We ran HISS on UGeSe (I4/mmm) (+1.5% uniaxial strain along [001]) and found that its net spin moment is 0.81 μ_B/atom.
When RhCo6Al (P-6m2) is calculated with PBEsol, the net spin moment is 1.15 μ_B/atom.